Computed values

With r²SCAN, we obtain for SnAu4Ag5 (P-1, triclinic) a bulk modulus of 114 GPa.
Calculations on SnAg2SeS2 (Cmc2_1, orthorhombic) with r2SCAN+rVV10 yield a bulk modulus of 53 GPa.
Calculations on Mo2TaC2 (R-3m, rhombohedral) with r²SCAN yield a bulk modulus of 300 GPa.
With r²SCAN, we obtain for MgZn2-type Mg2Ba a bulk modulus of 23 GPa.
With r²SCAN, we obtain for La5AsS4 (I4/mmm, tetragonal) a bulk modulus of 81 GPa.
With r2SCAN+rVV10, we obtain for La2CdIn5 (I4/mmm) a bulk modulus of 59 GPa.
Calculations on Ba2YMn3O7 (Pmmm) with GGA-PBEsol yield a bulk modulus of 131 GPa.
Calculations on ZnNa2SiTe4 (I-42m, tetragonal) with r²SCAN yield a bulk modulus of 24 GPa.
Calculations on CaNi2Cu3 (P6/mmm) with r²SCAN yield a bulk modulus of 121 GPa.
With r2SCAN+rVV10, we obtain for BiCdPt (F-43m, cubic) a bulk modulus of 102 GPa.
Calculations on Cs2NaMoBr6 (Fm-3m) with r2SCAN+U+rVV10 yield a bulk modulus of 23 GPa.
With r2SCAN+rVV10, we obtain for Ba4SI3 (R-3m) a bulk modulus of 31 GPa.
With r²SCAN, we obtain for CoB (cobalt monoboride) (Pnma, orthorhombic) a bulk modulus of 327 GPa.
With r²SCAN, we obtain for CdGeTeO6 (P312, trigonal) a bulk modulus of 138 GPa.
Calculations on LiGeSbSe3 (P3m1, trigonal) with r2SCAN+rVV10 yield a bulk modulus of 45 GPa.
Calculations on Al5RuMn4 (Pmmm, orthorhombic) with r²SCAN yield a bulk modulus of 108 GPa.
Calculations on CdCu2GeTe4 (I-42m, tetragonal) with r2SCAN+rVV10 yield a bulk modulus of 54 GPa.
Calculations on SnGeTe3 (P-31m, trigonal) with r2SCAN+rVV10 yield a bulk modulus of 28 GPa.
With r²SCAN, we obtain for monoclinic Nb6C5 (C2/m) a bulk modulus of 248 GPa.
Calculations on Sc2Co2Ni15 (R-3m) with r²SCAN yield a bulk modulus of 186 GPa.
Calculations on TiSi (titanium monosilicide) (Fm-3m, cubic) with r²SCAN yield a bulk modulus of 118 GPa.
With r²SCAN, we obtain for BaCu2O2 (I41/amd) a bulk modulus of 76 GPa.
Calculations on filled skutterudite LaFe4As12 (Im-3) with r²SCAN yield a bulk modulus of 123 GPa.
Calculations on V3K2O8 fresnoite with r²SCAN yield a bulk modulus of 42 GPa.